| Formula | System | Functional | Minimum Ti–Cu separation [angstrom] | net Bader charge of the Ti solute atom [e] | Segregation-induced normal expansion of the grain boundary, relative to the undecorated boundary [angstrom] |
|---|---|---|---|---|---|
| Ti at the Σ5 [001] symmetric tilt grain boundary with (310) boundary plane in fcc Cu | on Cu sites, solute coverage 4.95 atoms/nm² | r²SCAN | 2.63 | 1.48 | 0.15 |